Simulation summary

gaseous SiFClI2, name: chlorofluorodiiodosilane by ωB97X-D3(BJ) -> Si Hirshfeld charge 0.32 e, F Hirshfeld charge -0.18 e, Cl Hirshfeld charge -0.09 e, Hirshfeld atomic charge of each I -0.03 e
interstitial O in a stack of monoclinic HfO2(001) between Ti3AlC(001) electrodes, 1.9 Å from the electrode's outer plane at interface 1, 7.5×10¹³ per cm² by HSE06 hybrid DFT (remark: one site in one model; run without spin; not checked against measurements) -> E_f(EF,electrode) relative to molecular O2 -5.36 eV
single Ta atom adsorbed on Ru(0001) with a monolayer of H in the fcc hollow sites, adsorbate–surface reactions permitted by r2SCAN+rVV10 (remark: this method missed its lab check; it reacts with the surface, and a lower structure may well be missing) -> −E_ads, relative to the free atom (positive for stable adsorption) 6.65 eV
elementary step *SiH2N(C(CH3)(NCH(CH3)2))(CH(CH3)2) → *SiH2 + *iPr-amd on the Si termination of NiSi2(111), iPr-amd: N,N'-diisopropylacetamidinate by harmonic transition-state theory on optB88-vdW//rev-vdW-DF2 (remark: the same calculation in rev-vdW-DF2 missed its lab check on barriers) -> 200 °C forward rate constant, log10(k/s⁻¹) 6.2, 300 °C forward rate constant, log10(k/s⁻¹) 7.6, 400 °C forward rate constant, log10(k/s⁻¹) 8.5, lg(k_rev/s⁻¹) at 300 °C, site-normalised, unit coverages 7.5
gas-phase dissociation SiF2(OtBu)⁻ → SiF(OtBu)⁻ + F by ωB97M-V//ωB97X-D3(BJ) (remark: not checked against measurements) -> energy of dissociation at 0 K 6.61 eV
metallic silver (Fm-3m), Rh on Ag's site at the top of the slip by 1/6[11-2] on (111) by r2SCAN meta-GGA -> Q_Bader(Rh), site nearest the fault plane -0.24 e, nearest-neighbor distance of Rh on the site nearest the fault plane 2.8 Å, Q_Bader(Rh), far from the fault -0.24 e, shortest bond length of Rh in the bulk-like region away from the fault 2.866 Å, relaxation volume far from the fault -4.6 Å3
B1-phase Ga0.75Sc0.25N with In occupying 12.5% of cation sites, unstressed, disorder represented by a single Ga30Sc12In6N48 quasirandom cell by HSE06 on r2SCAN+rVV10 geometries (remark: not checked against measurements) -> VBO vs. wurtzite phase, anion-site alignment 0.54 eV, ΔCBM vs. wurtzite, anion alignment -0.16 eV
amorphous ternary oxide containing indium and gallium in a mole ratio of 1 to 1, O atom (bonded to 2 In and 2 Ga; 3.11 Å from the defect) at an O vacancy holding two H (charge +2; as one H on metal and a hydroxyl; the missing O was bonded to 1 In and 2 Ga; nearest metals In at 2.0 Å, Ga at 2.2 Å, Ga at 2.2 Å, Ga at 3.2 Å and In at 3.3 Å) by LAK on r2SCAN geometries (remark: such values missed their lab check; a learned potential made the glass; the structure isn't a minimum in HSE06) -> C_Q (e²qQ/h) of ¹⁷O 3.73 MHz